Computed values

r²SCAN run on an N vacancy with added H near the interface of Si3N4 on the polar faces of GaN, 6.0 Å into the GaN from interface 2, the N face, (000-1), of GaN against Si3N4 (remark: one site in one model; a metastable level in HSE06; the same calculation in HSE06 missed its lab check) finished: transition level above valence band of GaN (+1/0) = 1.41 eV
TASK run on H interstitial at SiO2/polar GaN interfaces, Ga-face (0001) GaN/amorphous SiO2 interface 1, 1.8 Å on the a-SiO2 side, bonded to 1 O in charge state +1, to 1 Si in charge state -1 (remark: one site in one model; includes a wider rearrangement of the stack; its depth differs with its charge; the same calculation in HSE06 missed its lab check) finished: transition level above valence band of GaN (+1/-1) = 1.90 eV
TASK run on C_N near the Al2O3/GaN(0001) interface, 1.5 Å from the Al2O3/Ga-face GaN(0001) interface (interface 1), on the GaN side (remark: one site in one model; includes a wider rearrangement of the stack; its depth differs with its charge; the same calculation in HSE06 missed its lab check) finished: transition level above valence band of GaN (+3/-1) = 0.06 eV
HISS run on interface-adjacent O interstitial in the Al2SiO5/GaN(0001) heterostructure, 1.3 Å into the GaN from interface 2, the N face, (000-1), of GaN against Al2SiO5, bonded to 4 Ga at charge +2, bonded to 3 Ga at charge -2 (remark: one site in one model; a metastable level in HSE06; includes a wider rearrangement of the stack; the same calculation in HSE06 missed its lab check) finished: transition level above valence band of GaN (0/-1) = 3.15 eV, transition level above valence band of GaN (-1/-2) = 2.88 eV